DFT results

According to hybrid DFT (HSE06), a neutral Zn vacancy in MgZn4 [C2/m] (30-atom cell, Zn-rich) (remark: doubtful: it includes the strain energy of another functional's geometry) has an energy of formation of 0.40 eV.